First-principles data

When an oxygen vacancy defect (VO) in Fr$_3$Lu(PO$_4$)$_2$ in P-3m1 (2d site at (1/3, 2/3, 0.87), at the chemical potential limit minimizing the defect formation energy) is calculated with r²SCAN with HSE06 band edges (remark: further charges may be stable), the formation energy with Fermi level in mid gap is 1.03 eV.

We ran r2SCAN on a (111)-oriented LiMg$_2$Tl surface in Fm-3m (top layer Mg, then Tl) and found that its work function is 3.37 eV.

When a (001)-oriented RuGa$_3$ surface in P4$_2$/mnm (top layer RuGa, then Ga, from the bulk band edges) is calculated with HSE06, the ionization potential is 4.68 eV.

When a selenium vacancy defect (VSe) in cinnabar-type mercury selenide is calculated with DD-RSH-CAM (remark: further charges may be stable), the transition level above valence band (+2/0) is 0.81 eV and the transition level below conduction band (+2/0) is 0.67 eV.

We ran r²SCAN+rVV10 with HSE06 band edges on a fluorine-on-sulfur substitution (FS) in r-boron monosulfide and found that its zero phonon line (electron capture at charge +1) is 1.95 eV, its relaxation energy (electron capture at charge +1) is 0.21 eV, its mean phonon energy (electron capture at charge +1) is 60 meV, its lower bound on the Huang Rhys factor (electron capture at charge +1) is 3.5, its classical barrier to nonradiative capture (electron capture at charge +1) is 3.70 eV and its emission peak if radiative (electron capture at charge +1) is 1.75 eV.

We ran r²SCAN with HSE06 band edges on a nitrogen-on-oxygen substitution (NO) in silver orthoborate in R-3c (in equilibrium with the host's decomposition products) and found that its formation energy with Fermi level in mid gap is 4.36 eV.

When a fluorine-on-selenium substitution (FSe) in Ag$_2$CdGeTe$_2$Se$_2$ in C2 (optimal growth conditions for forming the defect) is calculated with r²SCAN+rVV10 with HSE06 band edges, the formation energy with Fermi level at valence band top (charge +1) is 0.81 eV and the formation energy with Fermi level at valence band top (charge -1) is 1.92 eV.

When the silicon-yttrium pair (SiHf–YHf) in ferroelectric orthorhombic hafnium oxide is calculated with PBE0 (remark: the host may rearrange around Si_Hf–Y_Hf(+2); the host may rearrange around Y_Hf(+1)), the binding energy (positive if they attract) (Si_Hf(+1) + Y_Hf(+1) → Si_Hf–Y_Hf(+2)) is 0.48 eV.

When the (10-14) surface of calcite-type InBO3 in R-3c (ending in O over InBO) is calculated with r2SCAN, the outer atoms move out from slab middle (O) is -0.01 Å.

We ran r2SCAN on a (100)-oriented CaCu$_2$Al$_5$ surface in Immm (top layer CaCu$_2$Al$_5$, then CaCu$_2$Al$_5$) and found that its work function is 4.30 eV.

We ran r2SCAN on a (010)-oriented CeMnSi$_2$ surface in Cmcm (top layer Si, then Ce) and found that its tensile surface stress averaged over directions is 1.7 N/m.

When a chlorine-on-oxygen substitution (ClO) in O3-NaRhO$_2$ (optimal growth conditions for forming the defect) is calculated with r²SCAN with HSE06 band edges (remark: further charges may be stable), the formation energy with Fermi level in mid gap is 3.31 eV.